1. tetragonal Cd₂Hg₂MgTe₅ (space group I-4m2): r²SCAN+rVV10 with independent particles and G0W0's gap, at long wavelengths long-wave birefringence by independent particles 0.037, long-wave refractive index by independent particles 2.85
2. Y3BeGe2 (space group Pnma): r²SCAN+rVV10 (remark: the magnetic order is undecided) largest atomic moment 0.12 μB, magnetisation 0.09 T, size of the spin polarisation at Fermi level 78 %
3. Bi2InTe4 (space group R-3m): r²SCAN+rVV10, for the best-conducting or the mean polarisation photon energy at which transitions between bands give an ε2 of 1 for the best-conducting or the mean polarisation 0.64 eV
4. orthorhombic Fe₆SiB₂(1 0 1) surface (space group Immm): r2SCAN surface energy 2.43 J/m²
5. monoclinic AsSeS (space group P2₁/c): r²SCAN+D4 magnetic moment 0.00 μB per atom
6. orthorhombic Be₂ZnSe₃ (space group Cmc2₁): r²SCAN+rVV10 density 4.74 g/cm³, energy above competing phases 11 meV/atom, cohesive energy 3.82 eV/atom
7. orthorhombic ZrCuCsS₃ (space group Cmcm): r²SCAN+rVV10 formation energy -1.52 eV per atom
8. RbScMo2O8 (space group P-3m1): HSE06 theoretical least direct gap 5.20 eV
9. KCa2LaF8 (space group P4/mmm): r2SCAN bulk modulus 76 GPa
10. Sc2SbSe (space group Pmmn): r2SCAN ratio of the second-greatest to the greatest of the three principal plasma energies 0.77, share of sunlight that a flat surface absorbs 62 %, transmittance of daylight through a film 10 nm thick 40 %, plasmonic quality −ε1/ε2 at 633 nm 0.00, reflectance at 633 nm 35 %, contrast of the reflectance between polarisations at 633 nm 1 points
11. tetragonal RuNb₄Ta₄(3 1 0) surface (space group I4/mmm): r²SCAN+rVV10 surface energy 3.12 J/m²
12. BiMg2InN4 (space group Pmn21): r2SCAN magnetic moment 0.00 μB per atom
13. monoclinic Mo₂SeS₃ (space group P2₁/m): r²SCAN+rVV10 magnetic moment 0.00 μB per atom
14. double perovskite Ba2YSbO6 (space group Fm-3m): r2SCAN formation energy -2.95 eV per atom
15. NdRu2B2 (space group Fddd): anisotropic Eliashberg theory in r²SCAN superconducting temperature by anisotropic Eliashberg theory in r2SCAN, with any correction for spin-orbit coupling 1.4 K
16. orthorhombic Mg₂GeSiN₄ (space group Pmn2₁): HSE06 theoretical band gap 3.96 eV